Cd6S5Te (space group C2), (100) surface, 18.9 Å film by WC (remark: doubtful: it includes the strain energy of another functional's geometry) => specific surface energy 0.5 J/m²
Mo2 S4 Se1 Te3 V2 (space group #6) by HSE06+D3(BJ) => calculated E$_{g}$ 0.0 eV
BaPd3Ga2 (space group P6/mmm), Si substituting for Ga, 1 in 12 by HSE06 => ΔE$_{sub}$ 0.3 eV
AgAsO3 (space group R-3) by HISS => calculated E$_{g}$ 3.0 eV
(110) Ir1 Ru1 surface (space group #141), 8.1 Å film by r2SCAN => D(E) averaged from about 0.2 eV below to about 0.2 eV above E$_{F}$ 1.178 states/eV per atom
(11-20) Ge1 Mo1 Ru1 surface (space group #187), 4.2 Å film by r2SCAN+D3(BJ)+SOC => E$_{vac}$ − E$_{F}$ 4.5 eV
Cu1 Mg1 Se4 Zn2 (space group #121) by PET-OMat-S (machine-learned potential) => elastic tensor component C$_{44}$ 21.88 GPa, Poisson's ratio ν$_{H}$ in the Hill approximation 0.369, longitudinal sound velocity v$_{l}$ (polycrystalline) 3.979 km s⁻¹, isotropic aggregate V$_{S}$ 1.815 km s⁻¹, Debye temperature Θ$_{D}$ from the average sound velocity 212.0 K
Se4 V5 (space group #87), Hf$_\text{V}$ (12-fold site), 1 in 15 by PBEsol => D(E) averaged from about 0.4 eV below to about 0.4 eV above E$_{F}$ 0.719 states/eV per atom